DFT results

compound	case	method	ΔZPE of co-adsorption of both reactants, pre-reaction [eV]	zero-point contribution to the reaction energy with reactants and products both at infinite separation [eV]
fluorinated anatase TiO2(101), with 5.2 terminal F and 5.2 bridging F per nm²	etch step *TiF2 + *O + HF(g) + H2O(g) → *TiF2-F + *O-H + H2O(g), where F is shared with Ti (HF splitting its H-F bond over TiF2 and O, with H2O as the proton's relay), 1.16 nm² cell	r2SCAN+rVV10	0.17	0.14